Task: estimate the HSE06 result for a C<sub>Ge</sub>-Vac<sub>Ge</sub> pair in diamond-cubic Ge [Fd-3m] (at the measured lattice, charge -1, spin 1/2, about Cs symmetry, nucleus: Ge with 4 Ge at 2.45 to 2.46 Å, 5.81 Å from the atom with the most spin) (remark: sensitive to the k-mesh; the isotropic part lacks core polarization).
Answer: isotropic ⁷³Ge hyperfine coupling a -3.04 MHz and axial ⁷³Ge hyperfine coupling b (A∥ = a + 2b) -0.79 MHz

Q: What does HSE06 ΔSCF on r2SCAN geometries give for an O atom (neighbours Ga at 1.80 Å (which has 4 O), In at 2.09 Å (5 O), In at 2.15 Å (5 O); 3.24 Å from the defect) at an O vacancy (charge +2; the missing O was bonded to 2 Ga and 1 Zn; nearest metals Ga at 1.7 Å, Ga at 2.3 Å, Zn at 2.5 Å, Ga at 3.4 Å and Zn at 3.7 Å) in amorphous In-Ga-Zn oxide (In:Ga:Zn = 2:3:1) (remark: not checked against measurements; a learned potential made the glass; includes a lasting rearrangement of the glass; without the cell's charged background, about 0.2 eV higher per unit of positive charge)?
A: The core-level O 1s binding-energy shift (relative to its element's mean in the defect-free film) is 0.12 eV.

Q: What does r2SCAN with HSE06 band edges give for Y<sub>Bi</sub> in Aurivillius-phase Bi<sub>2</sub>O<sub>9</sub>SrTa<sub>2</sub> [Cmc2<sub>1</sub>] (dopant-favourable growth limit, (Δμ_Y, Δμ_Bi) = (-6.54, 0) eV with respect to the elements) (remark: not checked against measurements)?
A: The formation energy with Fermi level at valence band top (charge +4) is -2.75 eV, the formation energy with Fermi level at valence band top (charge +3) is -1.75 eV, the formation energy with Fermi level at valence band top (charge 0) is 0.59 eV and the formation energy with Fermi level in mid gap is 0.59 eV.

Q: What does r2SCAN give for Al_Zn at an a-type edge threading dislocation in zinc oxide (ZnO) [P6<sub>3</sub>mc] (Burgers vector 1/3⟨11-20⟩, line along [0001], glide plane (1-100), core structure: 8 ring, one defect per 10.4 Å of line)?
A: The distance from Al to its nearest atom (in the bulk, charge +1) is 1.79 Å and the Löwdin charge of Al (in the bulk, charge +1) is 1.10 e.

Task: estimate the HSE06 result for a Sc<sub>Ga</sub>-N<sub>i</sub> pair in wurtzite GaN (total magnetic moment 1 μB for q = +2 and 2 μB for q = +1) (remark: such energies were too low in their lab check).
Answer: vertical emission energy if radiative (electron capture at charge +2) 1.09 eV and vertical photoionization energy (hole release from charge +2) 2.12 eV

Task: estimate the rev-vdW-DF2//r2SCAN+rVV10 result for the etch reaction CaO(s) + 2 CH3OH(g) → Ca(OCH3)2(g) + H2O(g) of crystalline CaO [Fm-3m] (remark: only r2SCAN+rVV10 has a lab check's verdict).
Answer: overall reaction energy per atom removed 2.52 eV

Q: What does rev-vdW-DF2 give for the reaction Hf(N(CH3)2)3(NH3)* → Hf(N(CH3)2)3* + NH3* on Hf/N-terminated HfN(100) (remark: this method missed its lab check; the barrier may be too low, as DFT didn't follow the whole path)?
A: The activation barrier from the adsorbed reactant is 0.86 eV.

Q: What does TASK give for an O vacancy with added OH near the interface of SiO2 on Si(001) (model 2) (located in Si, interface 1 at a distance of 0.8 Å) (remark: one site in one model; one charge is only metastable; a lower structure may be missing; the same calculation in HSE06 missed its lab check)?
A: The transition level above valence band of Si (+1/0) is 1.17 eV.

Q: What does r2SCAN+rVV10 give for substitutional Ta on the Se site in freestanding 2H-WSe<sub>2</sub> monolayer (remark: not checked against measurements)?
A: The formation energy when neutral (from bcc Ta and solid Se) is 5.06 eV.

Q: What does RPBE-D3(0) on r2SCAN+rVV10 geometries give for one Ne atom on free-standing monolayer 1H-MoS<sub>2</sub> with a double S vacancy spanning both faces at minimum separation (activated complex for permeation) (remark: bonds of the sheet break open)?
A: The net spin moment is 2 μB, the size of the largest atomic moment that opposes the main one (in its PAW sphere) is 0.94 μB and the size of the largest atomic moment (in its PAW sphere) is 1.38 μB.

Q: What does r2SCAN with a full core hole give for the O atom (of those within 4 Å) whose 1s level changes most at an O vacancy (charge +2) in amorphous In-Ga-Zn oxide (In:Ga:Zn = 4:2:3) (remark: such values missed their lab check; a learned potential made the glass; some sites aren't minima in HSE06; some sites include a lasting rearrangement of the glass)?
A: The shift of the onset of the O K-edge absorption (relative to the same atom without the defect, mean over the 5 sites where it's bonded to 2 In, 1 Ga and 1 Zn) is 0.11 eV, the shift of the onset of the O K-edge absorption (relative to the same atom without the defect, mean over the 3 sites where it's bonded to 3 In) is -0.03 eV, the shift of the onset of the O K-edge absorption (relative to the same atom without the defect, mean over the 3 sites where it's bonded to 3 In and 1 Zn) is -0.50 eV, the shift of the centroid of the O K-edge absorption (relative to the same atom without the defect, mean over 24 sites) is -0.07 eV, the shift of the centroid of the O K-edge absorption (relative to the same atom without the defect, lowest of 24 sites) is -0.50 eV and the shift of the centroid of the O K-edge absorption (relative to the same atom without the defect, highest of 24 sites) is 0.39 eV.

Q: What does DD-PBE0 on HSE06 geometries give for Zn<sub>Sn</sub> in rutile O<sub>2</sub>Sn [P4<sub>2</sub>/mnm] (charge +1, spin 3/2, about Cs symmetry, nucleus: O with 2 Sn at 2.15 to 2.16 Å and 1 Zn at 2.36 Å, with the most spin, mean of 2 alike) (remark: a lower, rearranged state exists)?
A: The isotropic ¹⁷O hyperfine coupling a is -16.4 MHz, the axial ¹⁷O hyperfine coupling b (A∥ = a + 2b) is -44.9 MHz, the quadrupole coupling eQVzz/h of ¹⁷O is -14.3 MHz and the net spin on the atom (in its Voronoi cell) is 0.931 electrons.

Q: What does HSE06 give for N<sub>i</sub> in hafnium zirconium oxide (HfZrO<sub>4</sub>) [Pc] (spin state with total moment 0 μB for defect charge +3 and 1 μB for defect charge +2, metastable form of the defect at charge +2) (remark: such values missed their lab check)?
A: The relaxation energy (charge +3, from the geometry of charge +2) is 1.95 eV.

Task: estimate the PBEsol ΔSCF on r2SCAN geometries result for a Ta atom (bonded to 5 O at 1.83 to 2.14 Å; 2.4 Å from the defect's centre; 3.3 Å into the amorphous Ta2O5 from the electrode's outer plane) at an O vacancy (1.9 Å into the amorphous Ta2O5 from the electrode's outer plane) in a stack of a-Ta<sub>2</sub>O<sub>5</sub> between two TiN(001) contacts (5.2 extra O/nm²) (remark: atoms' shifts narrowly missed their lab check; one small model of the interface; a lower structure may be missing; the shift's zero is unsure by a few tenths of an eV).
Answer: core-level Ta 4f binding-energy shift (relative to the mean line 3 to 5.5 Å from the metal in the amorphous Ta2O5 without the defect) -0.26 eV, initial-state part of the Ta 4f shift (relative to the mean line 3 to 5.5 Å from the metal in the amorphous Ta2O5 without the defect) -0.26 eV and final-state (screening) part of the Ta 4f shift (relative to the mean line 3 to 5.5 Å from the metal in the amorphous Ta2O5 without the defect) 0.00 eV

Q: What does HSE06 on r2SCAN geometries give for an O atom (bonded to 3 In and 1 Ga; 2.51 Å from the defect) at an O vacancy (charge +2; the missing O was bonded to 1 In, 2 Ga and 1 Zn; nearest metals In at 1.9 Å, Ga at 2.2 Å, Zn at 2.2 Å, Ga at 2.3 Å and Zn at 2.9 Å) in a-InGaZnO (In:Ga:Zn = 2:1:1) (remark: such values missed their lab check; a learned potential made the glass)?
A: The quadrupole coupling C_Q of ¹⁷O is 4.74 MHz.

Q: What does RPBE//rev-vdW-DF2 give for the surface reaction CH<sub>3</sub>CH(CH<sub>2</sub>)CH<sub>3</sub>(a) → CH<sub>3</sub>C(CH<sub>2</sub>)CH<sub>3</sub>(a) + H(a) on the Al termination of Al<sub>3</sub>Ta(110) in the presence of 17.2 preadsorbed Al atoms per nm² (A = 1.4 nm²) (remark: the surface itself rearranges)?
A: The activation barrier from the adsorbed reactant is 1.19 eV.